DFT results

Within optB88-vdW//rev-vdW-DF2, the reaction Rh(EtCp)(cod)* → Rh(cyclo[CH2CH2CHCHCH2CHCHCH])(EtCp)* + H* on Rh(211) precovered with 7.3 CO per nm² (1.78 nm² cell, cod: 1,5-cyclooctadiene) (remark: the same calculation in rev-vdW-DF2 missed its lab check on clean surfaces' barriers; the saddle has no imaginary mode on a rigid slab) is found to have a forward activation barrier from the adsorbed reactant of 1.16 eV, an energy of the activated complex relative to the reactant in the gas phase of -0.94 eV and a ΔΔE_TS (covered − clean, each vs. gas phase) of 1.68 eV.